{"formula": "NbO5P", "sg": "P4/n", "xc": "r2SCAN+U", "calculated smallest direct band-gap energy E_g,dir [eV]": 4.03}
{"formula": "Ba6Fe3Ge5Te5", "sg": "R-3m", "case": "transition: Curie", "xc": "PBE linear response", "Curie-Weiss temperature from linear response [K]": 1097, "magnon band width W_mag (linear-response method) [meV]": 544}
{"formula": "Mg7Mn", "sg": "Im-3m", "xc": "r²SCAN", "max. atomic moment [μB]": 4.25, "magnetic polarization J [T]": 0.27, "absolute DOS spin polarization at E_F [%]": 16}
{"formula": "Br2Cl2CuK2", "sg": "I4/mmm", "xc": "r2SCAN+rVV10", "volume [Å^3/atom]": 26.5}
{"formula": "rubidium nickel antimonide (Rb2NiSb2)", "sg": "Cmcm", "xc": "r²SCAN", "volume [Å^3/atom]": 34.4}
{"formula": "KFeMo2O8", "sg": "P-3m1", "xc": "r²SCAN", "modulus of elasticity in shear [GPa]": 23.8, "Young's modulus E [GPa]": 60}
{"formula": "rubidium potassium iron oxide (RbKFe2O4)", "sg": "I-4", "xc": "r²SCAN", "magnetic moment per atom [μ_B/atom]": 0.00}
{"formula": "iron cobalt silicide (Fe3Co4Si)", "sg": "I4/mmm", "xc": "r²SCAN", "volume [Å^3/atom]": 11.2}